Q: What does mBEEF give for Al2CuAgIr2 (P4mm)?
A: The theoretical band gap is 0.00 eV.

Task: estimate the HSE06 result for YCuSi (P63/mmc).
Answer: bulk modulus 97 GPa

Task: estimate the PBEsol result for BaPd2Ga (Pmmn).
Answer: lowest optical phonon at the zone centre (negative if imaginary) 52.37 cm⁻¹

Q: What does rev-vdW-DF2 give for SnTe2 (P21/c)?
A: The energy of formation is -0.07 eV per atom.

Task: estimate the HSE06 result for Nb2AuCuAg4Te8 (I-4m2).
Answer: theoretical band gap 1.65 eV

Task: estimate the LDA result for CdO (Fm-3m) (+2% biaxial strain in the (110) plane, other dimensions held).
Answer: density of states within about 0.2 eV of the Fermi level 0.254 states/eV per atom and mean Fermi velocity 2.259 10⁵ m/s

Q: What does PBEsol give for RhPt4Ag3 (P3m1)?
A: The spin polarisation near the Fermi level is -2.38 %.

Q: What does LDA give for ZrCaO3 (R-3c)?
A: The hole mass (harmonic mean over directions) is 0.741 m_e.

Q: What does r2SCAN+rVV10 give for ZrS2O8 (C2/m)?
A: The mean electron mass is 2.10 electron masses.

Task: estimate the MACE-MPA-0 (machine-learned potential) result for Al6AuNiPt2 (P3m1).
Answer: energy of formation -0.74 eV per atom

Q: What does PET-OMAD-S+D3(BJ) (machine-learned potential) give for GaTlF6 (R-3) ((0001) plane strained biaxially by +1.5%)?
A: The energy relative to the unstrained cell is 0.608 meV/atom and the mean in-plane stress, positive in tension is 0.468 GPa.

Q: What does LDA give for CrBiCl6 (C2) (moments aligned in the same direction)?
A: The net moment is 0.38 μB per atom.

Task: estimate the PBEsol result for CuBr2 (I-42d).
Answer: density of states within about 0.2 eV of the Fermi level 1.309 states/eV per atom

Task: estimate the r²SCAN result for SnCd2Ag4GeS8 (Pm).
Answer: hole mass (harmonic mean over directions) 0.458 m_e

Task: estimate the vdW-DF-cx result for NiCrF6 (R-3).
Answer: net moment 0.00 μB per atom

Q: What does HSE06 give for NbBaSb2 (R-3m)?
A: The theoretical band gap is 0.00 eV.

Task: estimate the r²SCAN result for CoSr2H5 (I4mm) (remark: doubtful).
Answer: mean electron mass 1.35 electron masses

Task: estimate the vdW-DF2 result for SnPd6Hf (P4/mmm).
Answer: density of states within about 0.2 eV of the Fermi level 0.185 states/eV per atom

Task: estimate the HSE06 result for Mg3Hg2S4Se (I-4m2).
Answer: lattice constant a 4.135 Å, lattice constant c 28.82 Å, density 4.593 g/cm³ and mean distance to the nearest neighbour 2.490 Å

Task: estimate the AM05 result for Al3Tl2P3S3 (Pmm2).
Answer: mean electron mass 0.21 electron masses

Q: What does BEEF-vdW give for Ni7Cu3 (C2/m)?
A: The density of states within about 0.2 eV of the Fermi level is 1.170 states/eV per atom, the spin polarisation near the Fermi level is -65.79 % and the largest spin moment on one atom is 0.523 μB.

Q: What does HSE12s give for AuMnSe4 (P2/m) (moments aligned in the same direction)?
A: The largest spin moment on one atom is 4.074 μB.

Task: estimate the HSE06 result for Ni8Co4Fe (C2/m) (external pressure of 6 GPa).
Answer: density of states within about 0.4 eV of the Fermi level 0.336 states/eV per atom, spin polarisation near the Fermi level -39.82 % and largest spin moment on one atom 3.279 μB

Q: What does HSE06+D3 give for GeS2 (P4_2/nmc) (external pressure of 3 GPa)?
A: The change in volume is -10.36 %.